ZrTiAg (I4mm), +2% [100] uniaxial strain, lateral dimensions fixed / EAM (force field) / E(ε) − E(0): 3.549 meV/atom / uniaxial stress (+ tensile, − compressive): 2.825 GPa
thorianite (ThO$_2$), -2.25% [111] uniaxial strain, lateral dimensions fixed / MS0 / E(ε) − E(0): 7.840 meV/atom / uniaxial stress (+ tensile, − compressive): -7.434 GPa
Ba4CaTe5 (I4/mmm), +2.4% biaxial strain in the (110) plane, other dimensions held / r2SCAN meta-GGA / E(ε) − E(0): 11.68 meV/atom / mean in-plane stress (negative in compression): 1.729 GPa
tetragonal SiS$_2$ (I$\bar{4}$2d), biaxial ε$_∥$ = -0.8%, (110) plane / DFT-LDA / E(ε) − E(0): 0.564 meV/atom / mean in-plane stress (negative in compression): -0.560 GPa
ZrRhBi (F-43m), -2% biaxial strain in the (001) plane / DFT (PBEsol) / E(ε) − E(0): 12.47 meV/atom / mean in-plane stress (negative in compression): -4.738 GPa
YWN$_3$ (R3c), under uniaxial strain of -3% in the [11$\bar{2}$0] direction / DFT (PBEsol) / E(ε) − E(0): 6.889 meV/atom / uniaxial stress (+ tensile, − compressive): -6.396 GPa
layered LiNbO$_2$, biaxial ε$_∥$ = +0.8%, (11$\bar{2}$0) plane / DFT (PBEsol) / E(ε) − E(0): 1.083 meV/atom / mean in-plane stress (negative in compression): 2.808 GPa
ordered Ba$_{0.5}$Sr$_{0.5}$SeO$_3$ (R$\bar{3}$), under uniaxial strain of +1.5% in the [1$\bar{1}$00] direction / DFT (PBEsol) / E(ε) − E(0): 0.799 meV/atom / uniaxial stress (+ tensile, − compressive): 0.987 GPa